DFT results

- orthorhombic ordered Cs0.2Rb0.8Br in Immm, #71, Sr_Rb (site 2 of 2), 1 in every 12 substituted: LDA substitution energy 0.82 eV
- Ge2O3 in R-3: MACE-MPA-0 (machine-learned potential) (remark: doubtful: it includes the strain energy of another functional's geometry) formation energy -1.61 eV atom⁻¹
- In4NP3 in Pmm2: r²SCAN cell parameter a 4.008 angstrom, b-axis length 8.092 angstrom, c lattice constant 5.629 angstrom
- trigonal Pt1 Te4 Ti1 in P-3m1, #164, Sb_Pt, 1 in every 4 substituted: rev-vdW-DF2 D(E) averaged from about 0.4 eV below to about 0.4 eV above EF 0.506 states/eV per atom
- tetragonal Al1 Ga2 In3 Sb6 in P-4m2, #115, Cd_Ga, 1 in every 4 substituted: r²SCAN substitution energy 0.58 eV
- orthorhombic Ag3 P1 S4 in Pmn2_1, #31, Ta_Ag (site 1 of 2), 1 in every 12 substituted: PBEsol substitution energy 0.44 eV
- rhombohedral Bi3 K1 Zn4 in R-3m, #166: PBEsol calculated band gap Eg 0.00 eV
- hexagonal Al1 Cu1 Mg2 in P6_3/mmc, #194: PET-OMat-S (machine-learned potential) formation energy -0.09 eV atom⁻¹
- tetragonal Hf1 N5 Ti3 Zr1 in I4mm, #107: PET-OMAD-S (machine-learned potential) bulk modulus B 260 GPa
- SrCu2B2O6 in I4/mcm, Sc substituting for Sr, 1 in 4: r²SCAN (remark: not the ground state) net magnetic moment of the simulation cell (spin only) 7 μB, largest single-site spin moment (m_max) 0.660 μB
- tetragonal Al1 Au1 in I4/mcm, #140: HSE03+SOC D(E) averaged from about 0.2 eV below to about 0.2 eV above EF 0.242 states/eV per atom
- tetragonal Fe1 In1 Ti2 in P4/mmm, #123, (110)-oriented surface, t_film = 4.1 Å: PBEsol+DMFT maximum dynamically screened moment of a d shell in the paramagnetic state 0.185 μB, largest instantaneous d-electron local moment 1.777 μB, quasiparticle mass renormalisation 1.209
- monoclinic Ba2 S1 Se3 Si1 in P2_1/m, #11, neutral V_Se (site 2 of 2), 28-site supercell: r²SCAN calculated largest gap near EF 2.445 eV, calculated highest occupied to lowest unoccupied eigenvalue gap 2.445 eV
- trigonal Au1 Pt2 in P-3m1, #164, (0001)-oriented surface, t_film = 20.9 Å: HSE06 (remark: doubtful: it includes the strain energy of another functional's geometry) surface energy per unit area 1.41 J/m2
- cubic Al1 Fe3 in Fm-3m, #225, Ga_Fe (next to 8 Fe), 4.17% Ga-doped: PBEsol+DMFT maximum dynamically screened moment of a d shell in the paramagnetic state 2.327 μB, largest instantaneous d-electron local moment 2.618 μB
- orthorhombic As2 Sc3 in Pnma, #62: LDA D(E) averaged from about 0.4 eV below to about 0.4 eV above EF 0.855 states/eV per atom
- Pt4InP in P4/mmm, neutral Pt-on-In antisite, 24-atom cell: vdW-DF-C09 D(E) averaged from about 0.4 eV below to about 0.4 eV above EF 0.422 states/eV per atom
- orthorhombic Au1 Nb1 V1 in Cmmm, #65: TPSS D(E) averaged from about 0.4 eV below to about 0.4 eV above EF 0.790 states/eV per atom
- hexagonal Co3 Rh1 in P6_3/mmc, #194, (0001)-oriented surface, t_film = 8.1 Å: PBEsol calculated band gap Eg 0.00 eV
- tetragonal Ca4 Mg1 in P-42_1c, #114: PBEsol softest optical mode frequency at q = 0 (negative if unstable) 38.01 cm^-1
- Mg2SiO4 in P-3m1, Mo substituting for Si, 1 in 6: PBEsol substitution energy 5.21 eV
- monoclinic Bi1 La2 O8 Sb1 in C2, #5: HSE06 calculated band gap Eg 2.97 eV
- NiCo2Te4 in I41/amd, neutral Ni interstitial, 28-atom cell, from the pure elements: r²SCAN E_form 0.44 eV
- trigonal ordered Hf0.8Zr0.2S2 in P-3m1, #164, Lu_Hf (site 1 of 2), 1 in every 12 substituted: r2SCAN+D3(BJ) calculated largest gap near EF 0.655 eV, calculated highest occupied to lowest unoccupied eigenvalue gap 0.000 eV